First-principles data

P substituting for Ni at the Σ7 (321)[-111] symmetric tilt grain boundary in CsCl-type NiAl, one solute atom per 0.92 nm²; r2SCAN (remark: not checked against measurements); segregation energy at the most stable site, relative to a substitutional site in bulk NiAl (negative = favorable segregation) -1.65 eV